First-principles data

| Crystal | Theory | Activation energy relative to the separately adsorbed reactants [eV] |
|---|---|---|
| the reaction Al(C2H5)3* + ZrCpCl3* → Al(C2H5)3Cl* + ZrCpCl2* on Al-terminated D023-ZrAl3(110) | RPBE//rev-vdW-DF2 | 0.75 |